compound  space group  case  method  Seebeck coefficient at 300 K (doping 1e+18 per cm³) [μV/K]  Seebeck coefficient at 300 K (doping 1e+19 per cm³) [μV/K]  Seebeck coefficient at 300 K (doping 1e+20 per cm³) [μV/K]  Seebeck coefficient at 300 K (doping 1e+21 per cm³) [μV/K]
AlAgS$_{2}$  P3m1, trigonal  holes  HSE06 + SOC  638  440  248  90
anatase HfO$_{2}$  -  holes  HSE06 + SOC  691  494  306  157
TaCu$_{2}$AgS$_{4}$  P-42m, tetragonal  holes  r2SCAN + SOC  552  357  183  69
GeSbS  Pnna, orthorhombic  holes  r2SCAN + SOC  630  434  252  109